Calculated properties

Within DFT-r2SCAN, ordered LiTe0.5S1.5 in Cc, no. 9 (remark: doubtful: it relaxed to a cell whose proportions differ from the given one's by over 8%) is found to have a conduction-band effective mass of 0.56 mₑ.
BePb2Zn2Te5 in R3m, no. 160 was studied in DFT-r2SCAN (remark: doubtful: the gap is so narrow that the bands may be inverted), where its conduction-band effective mass equals 0.51 mₑ.